Crystal  Symmetry  Theory  Intraband plasma frequency [eV]  Fermi-surface rms average of v_F [×10⁵ m/s]  Product of electrical resistivity ρ and carrier mean free path λ [×10⁻¹⁶ Ω m²]  Minimum unscreened plasma frequency [eV]  Plasma frequency along the direction where it is highest [eV]  ρ_0λ along the best axis [×10⁻¹⁶ Ω m²]
TiZrN2  P4/mmm  r²SCAN  7.66  7.73  6.64  7.64  7.69  6.50